First-principles data

At the r²SCAN level, Y3Ir2In3 (P-62m) shows a unscreened plasma energy of free electrons of 3.88 eV, a least unscreened plasma energy over polarisations of 3.38 eV, a lowest plasmon of 13.93 eV, a plasmonic quality −ε1/ε2 at 633 nm of 0.36, a sunlight absorbed by an opaque piece of 36 % and a daylight through a 10 nm film of 28 %.